At the BEEF-vdW on rescaled rev-vdW-DF2 geometries level, inward diffusion of N at the Al/Rh-terminated RhAl(110) surface (the most weakly bound atom of an adsorbed layer of 5.3 N atoms/nm² (4 per cell), with the others left on the surface, from its most stable site up to 2.15 Å deep to that 2.15 to 4.3 Å deep) (remark: not checked against measurements; not the effective barrier, as the route passes a lower minimum that would trap the atom) shows a transition-state energy relative to the initial state, excluding zero-point energy of 1.67 eV.
According to rev-vdW-DF2, outward H diffusion at the Si-terminated h-MoSi2(10-11) surface (1.4 H/nm², most stable site at 2.15–4.3 Å depth → most stable site at depth ≤ 2.15 Å) (remark: not checked against measurements; not the effective barrier, as the route passes a lower minimum that would trap the atom) has a transition-state energy relative to the initial state, excluding zero-point energy of 0.12 eV.
According to r²SCAN+rVV10 on rescaled rev-vdW-DF2 geometries, near-surface diffusion of P away from the bulk in Al/Sc-terminated Al3Sc(111) (1.1 P/nm², most stable site at 2.15–4.3 Å depth → most stable site at depth ≤ 2.15 Å) (remark: not checked against measurements; a host atom moved far off its site; metastable, as a structure with a displaced host atom lies over 1 eV lower; the saddle leads to a state with a displaced host atom; not the effective barrier, as the route passes a lower minimum that would trap the atom) has a transition-state energy relative to the initial state, excluding zero-point energy of 0.40 eV.
At the r²SCAN+rVV10 on rescaled rev-vdW-DF2 geometries level, outward migration of fluorine at Mo(100) (8 F adatoms per cell (10.1 per nm²), the least tightly bound one going from its lowest-energy absorbed state 2.15–4.3 Å deep to the lowest-energy one up to 2.15 Å deep, the rest staying on the surface) (remark: not checked against measurements; not the effective barrier, as the route passes a lower minimum that would trap the atom) shows a transition-state energy relative to the initial state, excluding zero-point energy of 0.06 eV.